## CdSnO2 [P4mm], at 3 GPa
r²SCAN+rVV10 results
electron band mass: 0.33 m0

## wurtzite BAs [P6₃mc]
r²SCAN results
electron band mass: 0.31 m0

## CdMgSSe [Pmm2]
GGA-PBEsol results
electron band mass: 0.16 m0

## Ca2MgF6 [Immm]
GGA-PBEsol results
electron band mass: 0.54 m0

## InSc₇N₈ [P2/m], -3.6% axial strain in the [001] direction
GGA-PBE results
remark: doubtful: the gap is so narrow that the bands may be inverted
electron band mass: 0.25 m0

## Ti₃SrBa₂O₉ [Cmmm], at 20 GPa
GGA-PBEsol results
electron band mass: 0.51 m0

## corundum-type In2O3 [R-3c]
BLYP results
electron band mass: 0.13 m0
experimental value: In2O3 (Ia-3): electron mass = 0.3 m_e (crystalline)

## CaTi2SnO6 [Fm-3m]
GGA-PBEsol results
electron band mass: 0.58 m0

## NaInW2O8 [P2], on the lattice of CuInW2O8
PBE+U results
remark: doubtful
electron band mass: 2.43 m0

## Mo₂SeS₃, 2D sheet, in-plane εxx = εyy = +0.8%
GFN1-xTB (tight binding) results
electron band mass: 0.54 m0

## Ta₂AlScO₈ [P2]
rSCAN results
electron band mass: 1.83 m0

## h-BN [P63/mmc]
revPBE results
electron band mass: 0.54 m0